Compound, Theory, Shortest bond between an Rh atom of the adsorbate and an Rh atom of the surface [Å], Minimum bond length from adsorbed-species carbon to surface rhodium [Å], Rh-C bond length of the adsorbed species [Å], C-H bond length of the adsorbed species [Å], d_C–C of the adsorbed species [Å]
Rh(CH2CHCH) on the (211) surface of rhodium, rev-vdW-DF2, 2.53, 2.06, 2.01, 1.10, 1.44